First-principles data

r²SCAN gives Rb3SrCd2F9 (P-3m1, #164) a volume of 18.4 Å³/atom.
r²SCAN predicts that Mg5In2Ga5 (C2/m, #12) has a volume of 20.1 Å³/atom.